We ran AMSET without the carriers' screening of phonons (r2SCAN's bands fitted to HSE06's, with spin-orbit coupling) on MgBeGe2As4 (I-4) and found that its fraction of hole scattering due to polar phonons in the pure crystal at 900 K is 84 %, its AMSET p-type PF_best/PF_worst at 900 K and the optimal doping for the best axis is 1.0, its p-type PF_max (AMSET, best axis, 900 K) is 49.0 μW/(cm K²), its electrical conductivity σ computed with AMSET for 10¹⁹ cm⁻³ hole doping at 900 K is 75 S/cm and its hole mobility at p = 10¹⁹ cm⁻³ and 900 K (AMSET) is 47 cm2/V·s.